Q: What does r2SCAN give for barium fluoride (BaF2) in Fm-3m (fluorite-type structure, in shear on (001) along [100], other stresses relaxed)?
A: The strain perpendicular to the slip plane at a shear strain of 21% is 1.2 %, the strain perpendicular to the slip plane at a shear strain of 24.5% is 2.0 % and the strain perpendicular to the slip plane at a shear strain of 28% is 3.0 %.

Task: estimate the r2SCAN result for zinc telluride (ZnTe) in F-43m (in shear on (111) along [11-2], other stresses relaxed).
Answer: strain perpendicular to the slip plane at a shear strain of 42% -1.9 %, strain perpendicular to the slip plane at a shear strain of 45.5% -2.3 %, strain perpendicular to the slip plane at a shear strain of 49% -2.6 %, strain perpendicular to the slip plane at a shear strain of 52.5% -3.0 %, strain perpendicular to the slip plane at a shear strain of 56% -3.4 % and strain perpendicular to the slip plane at a shear strain of 57.8% -3.3 %

Task: estimate the r2SCAN result for magnesium aluminum oxide (MgAl2O4) in Fd-3m (spinel structure, in shear on (111) along [11-2], other stresses relaxed).
Answer: strain perpendicular to the slip plane at a shear strain of 21% -0.4 %, strain perpendicular to the slip plane at a shear strain of 24.5% -0.6 %, strain perpendicular to the slip plane at a shear strain of 28% -0.7 % and strain perpendicular to the slip plane at a shear strain of 31.5% -0.8 %